gaseous Sc(N(CH3)2)3, 10 Pa in N₂ diluent (100 Pa) by ωB97M-V//PBE0-D3(BJ) (remark: not checked against measurements) => log10 of the equilibrium fraction of formula units that are monomers (100 °C) -11.0, log10 of the equilibrium fraction of formula units that are monomers (200 °C) -7.2, log10 of the equilibrium fraction of formula units that are monomers (300 °C) -4.8, log10 of the equilibrium fraction of formula units that are monomers (400 °C) -3.1
gaseous Ta(CH3O)5, 10 Pa in N₂ diluent (100 Pa) by ωB97M(2)//PBE0-D3(BJ) (remark: not checked against measurements) => log10 of the equilibrium fraction of formula units that are monomers (100 °C) -3.9, log10 of the equilibrium fraction of formula units that are monomers (200 °C) -1.4, log10 of the equilibrium fraction of formula units that are monomers (300 °C) -0.1, log10 of the equilibrium fraction of formula units that are monomers (400 °C) 0.0
gaseous TiF4, 10 Pa in N₂ diluent (100 Pa) by r2SCAN-D4//PBE0-D3(BJ) (remark: not checked against measurements) => log10 of the equilibrium fraction of formula units that are monomers (100 °C) 0.0, log10 of the equilibrium fraction of formula units that are monomers (200 °C) 0.0, log10 of the equilibrium fraction of formula units that are monomers (300 °C) 0.0, log10 of the equilibrium fraction of formula units that are monomers (400 °C) 0.0
gaseous CoCl2, 10 Pa in N₂ diluent (100 Pa) by r2SCAN-D4//PBE0-D3(BJ) (remark: not checked against measurements; a ground state's spin is unsure) => log10 of the equilibrium fraction of formula units that are monomers (100 °C) -3.4, log10 of the equilibrium fraction of formula units that are monomers (200 °C) -1.4, log10 of the equilibrium fraction of formula units that are monomers (300 °C) -0.3, log10 of the equilibrium fraction of formula units that are monomers (400 °C) 0.0